First-principles data

r²SCAN gives In2O2(CO3) [Cm] a mean electron mass of 0.37 m_e.
r2SCAN+D4 gives AuI [P42/ncm] a mean electron mass of 0.51 m_e.
r²SCAN gives rock-salt RbH [Fm-3m] a mean electron mass of 0.50 m_e.
r²SCAN predicts that Pb2HgBr6 [R-3] has a mean electron mass of 3.50 m_e.
r²SCAN gives AgTaO3 [R-3c] a mean electron mass of 0.51 m_e.
r2SCAN+D4 predicts that NbSe2Br2 [C2/m] has a mean electron mass of 1.06 m_e.
r2SCAN+rVV10 predicts that GaAlSe3 [Cc] has a mean electron mass of 0.24 m_e.
r²SCAN predicts that Li4CaP2 [R-3m] has a mean electron mass of 0.47 m_e.
r2SCAN+rVV10 predicts that AgBiS2 [Fd-3m] has a mean electron mass of 0.27 m_e.
r2SCAN+rVV10 predicts that NaSnAs [P63mc] has a mean electron mass of 0.27 m_e.
r2SCAN+rVV10 predicts that SrMgGe [Pnma] has a mean electron mass of 0.28 m_e.
r²SCAN predicts that ZnAlSbSe [Pmn21] has a mean electron mass of 0.14 m_e.
r²SCAN gives Li3BiZn2O6 [C2/m] a mean electron mass of 0.49 m_e.
r2SCAN+rVV10 gives CaMg2Sb2 [P-3m1] a mean electron mass of 0.33 m_e.
r2SCAN+D4 predicts that ZrNCl [R-3m] has a mean electron mass of 0.81 m_e.
r2SCAN+rVV10 predicts that ZnGaSiAs3 [Cm] has a mean electron mass of 0.25 m_e.